Simulation summary

## cubic KAcS2 (No. 227)
DFT-HSE06 results
calculated direct band gap: 3.56 eV
calculated E_g (with SOC): 3.50 eV

## monoclinic LaAsS3 (No. 11)
r2SCANh results
mean atomic volume: 23.5 A^3/atom

## monoclinic Cd2Sb2O4IBr (No. 6)
r2SCAN+rVV10 results
crystal density: 6.20 g cm⁻³
energy relative to competing phases: 13 meV atom⁻¹
cohesive energy of the solid: 3.53 eV atom⁻¹

## tetragonal cesium hexatantalate (Cs8Ta6O19) (No. 87)
DD-r2SCANH with spin-orbit coupling results
DD-r2SCANH minimum direct gap minus fundamental gap: 0.00 eV

## KNaSrHgSbAs (Pmc21)
r2SCAN+rVV10 results
net magnetization: 0.00 μB/atom

## monoclinic Li2CuO3 (No. 12)
DFT-r2SCAN results
calculated band gap E_g: 0.00 eV

## rhombohedral Nb3V2O6 (No. 146)
r2SCAN+U results
modulus of rigidity (G): 87 GPa
tensile modulus: 221 GPa

## trigonal La2WO6 (No. 159)
r2SCANh results
enthalpy of formation: -3.19 eV atom⁻¹
experiment: La2WO6 (phase not stated): formation enthalpy = -2807 kJ/mol

## Al2WO6 (P42/mnm), temperature: 300, grain: 20
Boltzmann equation in r2SCAN results
average lattice thermal conductivity at 300 K from the Boltzmann transport equation with r2SCAN: 14.08 W/m-K
lowest directional κ_L at 300 K (r2SCAN, phonon BTE): 12.93 W/m-K
lattice thermal conductivity anisotropy ratio κ_max/κ_min at 300 K (BTE, r2SCAN): 1.13
r2SCAN BTE mode-averaged phonon linewidth normalized by frequency at 300 K: 1.43 %
fractional contribution of intermode tunnelling to κ_ph at T = 300 K from the phonon Boltzmann equation in r2SCAN: 4.18 %
r2SCAN orientationally averaged lattice thermal conductivity κ_lat for 20 nm grains at 300 K: 5.2 W/m-K

## monoclinic strontium orthosilicate (Sr2SiO4) (No. 15)
DFT-r2SCAN results
crystal density: 4.32 g cm⁻³
energy relative to competing phases: 56 meV atom⁻¹
cohesive energy of the solid: 6.03 eV atom⁻¹
experiment: Sr2SiO4 (orthorhombic, Pnma): density = 4.506 g/cm³

## trigonal MgAl3 (No. 156), spin-orbit: if heavy
DFT-r2SCAN results
ω_log (r2SCAN, with any SOC correction): 17.7 meV
clean-limit λ_L (r2SCAN, SOC-corrected where applicable): 37 nm
r2SCAN superconducting coherence length in the clean limit, including any spin-orbit correction: 497 nm
r2SCAN Fermi-surface spread of the superconducting gap Δ_k, including any spin-orbit correction: 30 %
λ_ep⟨(ħω)²⟩ in r²SCAN, including any correction for spin–orbit coupling: 286 meV²

## orthorhombic trifluorosulfonium tetrafluoroborate ((SF3)(BF4)) (No. 62)
DFT-HSE06 results
calculated band gap E_g: 7.59 eV